Crystal	Case	Functional	Remark	Result
an extra Cl atom in amorphous Ta4N5	in one cell, at the highest saddle of the easiest endless path, with nearby atoms Ta 2.36, N 2.38, N 2.43, N 2.52, N 2.52, Ta 2.58, Ta 2.63, Ta 2.99 Å away, without zero-point energy	DFT-r2SCAN	not checked against measurements; for H in metallic glasses such barriers are mostly above the measured ones; a learned potential made the glass	permeation activation energy (per atom, referenced to gas-phase Cl₂) 2.87 eV
added hydrogen atom in amorphous Pd₈₀Si₂₀	highest transition state along the easiest infinite diffusion path in a single cell, Pd neighbor distances 1.70/1.70/1.70 Å, no ZPVE	RPBE on rescaled r²SCAN geometries	the same calculation in r2SCAN missed its lab check on diffusion barriers; for H in metallic glasses such barriers are mostly above the measured ones; a learned potential made the glass	permeation activation energy (per atom, referenced to gas-phase H₂) 0.31 eV; Ea for diffusion 0.26 eV
added hydrogen atom in amorphous Ti₆₀Ni₄₀	avg. over cells, w/o ZPE	RPBE on rescaled r²SCAN geometries	the same calculation in r2SCAN missed its lab check on diffusion barriers; for H in metallic glasses such barriers are mostly above the measured ones; a learned potential made the glass	permeation activation energy (per atom, referenced to gas-phase H₂) 0.03 eV; Ea for diffusion 0.61 eV
added oxygen atom in amorphous Ta₅₀C₂₅N₂₅	highest transition state along the easiest infinite diffusion path in a single cell, Ta neighbor distances 1.94/2.16/2.17 Å, no ZPVE	DFT-r2SCAN	not checked against measurements; for H in metallic glasses such barriers are mostly above the measured ones; a learned potential made the glass	permeation activation energy EP per atom relative to O₂ gas in its triplet state -1.67 eV
an extra O atom in amorphous Ru50Ta50	in one cell, at the highest saddle of the easiest endless path, with nearby atoms Ta 2.01, Ta 2.05, Ru 2.11, Ru 2.29 Å away, without zero-point energy	RPBE on rescaled r²SCAN geometries	not checked against measurements; for H in metallic glasses such barriers are mostly above the measured ones; a learned potential made the glass	permeation activation energy EP per atom relative to O₂ gas in its triplet state -0.98 eV; Ea for diffusion 1.69 eV
an extra F atom in amorphous Ti37Al27C36	in one cell, at the highest saddle of the easiest endless path, with nearby atoms Al 1.73, Ti 2.01, Al 2.54 Å away, without zero-point energy	PBEsol on rescaled r²SCAN geometries	not checked against measurements; a cell of the glass isn't fully settled; for H in metallic glasses such barriers are mostly above the measured ones; a learned potential made the glass	permeation activation energy (per atom, referenced to gas-phase F₂) -2.18 eV; Ea for diffusion 1.77 eV
added oxygen atom in amorphous TaC	avg. over cells, w/o ZPE	RPBE on rescaled r²SCAN geometries	not checked against measurements; for H in metallic glasses such barriers are mostly above the measured ones; a learned potential made the glass	permeation activation energy EP per atom relative to O₂ gas in its triplet state -0.03 eV
added oxygen atom in amorphous WSi₂	avg. over cells, w/o ZPE	RPBE on rescaled r²SCAN geometries	not checked against measurements; for H in metallic glasses such barriers are mostly above the measured ones; a learned potential made the glass	permeation activation energy EP per atom relative to O₂ gas in its triplet state -0.15 eV
added carbon atom in amorphous TiSi	in one cell, at the highest saddle of the easiest endless path, with nearby atoms Si 1.89, Ti 1.99, Ti 2.00, Ti 2.08 Å away, without zero-point energy	PBEsol on rescaled r²SCAN geometries	not checked against measurements; for H in metallic glasses such barriers are mostly above the measured ones; a learned potential made the glass	activation energy of permeation (per atom, from diamond) 1.60 eV; Ea for diffusion 2.15 eV
added hydrogen atom in amorphous TiN	in one cell, at the highest saddle of the easiest endless path, with nearby atoms N 1.31, N 1.37, Ti 2.07, Ti 2.13, Ti 2.36, Ti 2.54, Ti 2.58 Å away, without zero-point energy	DFT-r2SCAN	not checked against measurements; for H in metallic glasses such barriers are mostly above the measured ones; a learned potential made the glass	permeation activation energy (per atom, referenced to gas-phase H₂) 1.33 eV; Ea for diffusion 2.05 eV
added oxygen atom in amorphous Ta₄N₅	highest transition state along the easiest infinite diffusion path in a single cell, Ta neighbor distances 1.96/1.96/2.07 Å, no ZPVE	PBEsol on rescaled r²SCAN geometries	not checked against measurements; for H in metallic glasses such barriers are mostly above the measured ones; a learned potential made the glass	permeation activation energy EP per atom relative to O₂ gas in its triplet state -0.88 eV; Ea for diffusion 3.05 eV
added hydrogen atom in amorphous TaN	in one cell, at the highest saddle of the easiest endless path, with nearby atoms Ta 1.73, Ta 1.80, N 1.88 Å away, without zero-point energy	DFT-r2SCAN	not checked against measurements; for H in metallic glasses such barriers are mostly above the measured ones; a learned potential made the glass	permeation activation energy (per atom, referenced to gas-phase H₂) 0.83 eV; Ea for diffusion 1.14 eV
added hydrogen atom in amorphous Ni₅₀Zr₅₀	in one cell, at the highest saddle of the easiest endless path, with nearby atoms Ni 1.57, Zr 2.03, Zr 2.10 Å away, without zero-point energy	DFT-r2SCAN	this method missed its lab check on diffusion barriers; for H in metallic glasses such barriers are mostly above the measured ones; a learned potential made the glass	permeation activation energy (per atom, referenced to gas-phase H₂) -0.14 eV; Ea for diffusion 0.69 eV
an extra Cl atom in amorphous MoN	in one cell, at the highest saddle of the easiest endless path, with nearby atoms Mo 2.24, Mo 2.32, Mo 2.41, Mo 2.43, N 2.44, N 2.47, N 2.56 Å away, without zero-point energy	PBEsol on rescaled r²SCAN geometries	not checked against measurements; for H in metallic glasses such barriers are mostly above the measured ones; a learned potential made the glass	permeation activation energy (per atom, referenced to gas-phase Cl₂) 2.79 eV
added oxygen atom in amorphous Ti₃₅Si₂₂N₄₃	in one cell, at the highest saddle of the easiest endless path, with nearby atoms Si 1.84, Si 1.85, Ti 2.09 Å away, without zero-point energy	RPBE on rescaled r²SCAN geometries	not checked against measurements; for H in metallic glasses such barriers are mostly above the measured ones; a learned potential made the glass	permeation activation energy EP per atom relative to O₂ gas in its triplet state -1.24 eV; Ea for diffusion 2.32 eV
added hydrogen atom in amorphous WSi₂	in one cell, at the highest saddle of the easiest endless path, with nearby atoms W 1.82, W 1.85, Si 2.01, Si 2.05 Å away, without zero-point energy	PBEsol on rescaled r²SCAN geometries	not checked against measurements; a cell of the glass isn't fully settled; for H in metallic glasses such barriers are mostly above the measured ones; a learned potential made the glass	permeation activation energy (per atom, referenced to gas-phase H₂) 0.82 eV; Ea for diffusion 0.91 eV
an extra C atom in amorphous TaN	in one cell, at the highest saddle of the easiest endless path, with nearby atoms N 1.87, Ta 2.04, Ta 2.05, Ta 2.20 Å away, without zero-point energy	PBEsol on rescaled r²SCAN geometries	not checked against measurements; for H in metallic glasses such barriers are mostly above the measured ones; a learned potential made the glass	activation energy of permeation (per atom, from diamond) 3.30 eV
an extra O atom in amorphous Ti42Si8N50	in one cell, at the highest saddle of the easiest endless path, with nearby atoms Ti 2.01, Si 2.02, Ti 2.03 Å away, without zero-point energy	RPBE on rescaled r²SCAN geometries	not checked against measurements; for H in metallic glasses such barriers are mostly above the measured ones; a learned potential made the glass	permeation activation energy EP per atom relative to O₂ gas in its triplet state -2.11 eV; Ea for diffusion 1.76 eV
added hydrogen atom in amorphous TiSi	in one cell, at the highest saddle of the easiest endless path, with nearby atoms Si 1.71, Ti 1.73, Ti 1.74 Å away, without zero-point energy	PBEsol on rescaled r²SCAN geometries	not checked against measurements; for H in metallic glasses such barriers are mostly above the measured ones; a learned potential made the glass	permeation activation energy (per atom, referenced to gas-phase H₂) 0.45 eV; Ea for diffusion 1.10 eV
added fluorine atom in amorphous Ta₄N₅	in one cell, at the highest saddle of the easiest endless path, with nearby atoms Ta 2.18, Ta 2.21, N 2.29, N 2.42, N 2.43 Å away, without zero-point energy	DFT-r2SCAN	not checked against measurements; for H in metallic glasses such barriers are mostly above the measured ones; a learned potential made the glass	permeation activation energy (per atom, referenced to gas-phase F₂) -1.21 eV
an extra O atom in amorphous W2N	in one cell, at the highest saddle of the easiest endless path, with nearby atoms W 1.92, W 1.94, W 2.19, W 2.23 Å away, without zero-point energy	PBEsol on rescaled r²SCAN geometries	not checked against measurements; a cell of the glass isn't fully settled; for H in metallic glasses such barriers are mostly above the measured ones; a learned potential made the glass	permeation activation energy EP per atom relative to O₂ gas in its triplet state -0.07 eV; Ea for diffusion 3.45 eV
an extra N atom in amorphous Ti37Al27C36	in one cell, at the highest saddle of the easiest endless path, with nearby atoms Al 1.81, Al 1.85, Al 1.93, Ti 2.41 Å away, without zero-point energy	DFT-r2SCAN	not checked against measurements; for H in metallic glasses such barriers are mostly above the measured ones; a learned potential made the glass	permeation activation energy (per atom, referenced to gas-phase N₂) -0.49 eV; Ea for diffusion 1.28 eV
added hydrogen atom in amorphous Pd₇₈Cu₆Si₁₆	highest transition state along the easiest infinite diffusion path in a single cell, Pd neighbor distances 1.70/1.74/1.75 Å, no ZPVE	DFT-r2SCAN	this method missed its lab check on diffusion barriers; for H in metallic glasses such barriers are mostly above the measured ones; a learned potential made the glass	permeation activation energy (per atom, referenced to gas-phase H₂) 0.11 eV
added chlorine atom in amorphous Ti₃₅Si₂₂N₄₃	in one cell, at the highest saddle of the easiest endless path, with nearby atoms Ti 2.37, Ti 2.38, N 2.42, N 2.42, Ti 2.44, N 2.49, Ti 2.55 Å away, without zero-point energy	RPBE on rescaled r²SCAN geometries	not checked against measurements; for H in metallic glasses such barriers are mostly above the measured ones; a learned potential made the glass	permeation activation energy (per atom, referenced to gas-phase Cl₂) 3.11 eV
added fluorine atom in amorphous Ti₃₅Si₂₂N₄₃	in one cell, at the highest saddle of the easiest endless path, with nearby atoms Si 1.76, Ti 2.27, Ti 2.50, Ti 2.73 Å away, without zero-point energy	RPBE on rescaled r²SCAN geometries	not checked against measurements; for H in metallic glasses such barriers are mostly above the measured ones; a learned potential made the glass	permeation activation energy (per atom, referenced to gas-phase F₂) -1.11 eV; Ea for diffusion 2.51 eV
added carbon atom in amorphous Ta₂N	avg. over cells, w/o ZPE	RPBE on rescaled r²SCAN geometries	not checked against measurements; an unconverged hop may be higher; for H in metallic glasses such barriers are mostly above the measured ones; a learned potential made the glass	activation energy of permeation (per atom, from diamond) 1.24 eV; Ea for diffusion 2.42 eV
added hydrogen atom in amorphous MoN	in one cell, at the highest saddle of the easiest endless path, with nearby atoms Mo 1.70, Mo 1.76, Mo 1.78, N 1.92 Å away, without zero-point energy	DFT-r2SCAN	not checked against measurements; for H in metallic glasses such barriers are mostly above the measured ones; a learned potential made the glass	permeation activation energy (per atom, referenced to gas-phase H₂) 1.23 eV; Ea for diffusion 1.52 eV
an extra N atom in amorphous Ti42Si8N50	in one cell, at the highest saddle of the easiest endless path, with nearby atoms N 1.39, Ti 2.02, Ti 2.02, Ti 2.13, Ti 2.17 Å away, without zero-point energy	DFT-r2SCAN	not checked against measurements; exchange with the host's own atoms wasn't searched, and may be easier; for H in metallic glasses such barriers are mostly above the measured ones; a learned potential made the glass	permeation activation energy (per atom, referenced to gas-phase N₂) 1.38 eV
added oxygen atom in amorphous Ru₇₀Ta₃₀	in one cell, at the highest saddle of the easiest endless path, with nearby atoms Ru 1.99, Ru 2.03, Ru 2.04, Ta 2.16, Ta 2.65 Å away, without zero-point energy	PBEsol on rescaled r²SCAN geometries	not checked against measurements; for H in metallic glasses such barriers are mostly above the measured ones; a learned potential made the glass	permeation activation energy EP per atom relative to O₂ gas in its triplet state -0.72 eV
an extra H atom in amorphous Ir45Ta55	mean over cells, without zero-point energy	RPBE on rescaled r²SCAN geometries	the same calculation in r2SCAN missed its lab check on diffusion barriers; for H in metallic glasses such barriers are mostly above the measured ones; a learned potential made the glass	permeation activation energy (per atom, referenced to gas-phase H₂) 0.63 eV; Ea for diffusion 0.89 eV
an extra H atom in amorphous Ta36Si14N50	in one cell, at the highest saddle of the easiest endless path, with nearby atoms Si 1.55, Ta 1.79, N 2.06 Å away, without zero-point energy	PBEsol on rescaled r²SCAN geometries	not checked against measurements; a cell of the glass isn't fully settled; for H in metallic glasses such barriers are mostly above the measured ones; a learned potential made the glass	permeation activation energy (per atom, referenced to gas-phase H₂) 0.81 eV; Ea for diffusion 1.09 eV
an extra O atom in amorphous Ta4N	in one cell, at the highest saddle of the easiest endless path, with nearby atoms Ta 2.02, Ta 2.06, Ta 2.17, N 2.32, Ta 2.40 Å away, without zero-point energy	RPBE on rescaled r²SCAN geometries	not checked against measurements; for H in metallic glasses such barriers are mostly above the measured ones; a learned potential made the glass	permeation activation energy EP per atom relative to O₂ gas in its triplet state -1.81 eV; Ea for diffusion 1.76 eV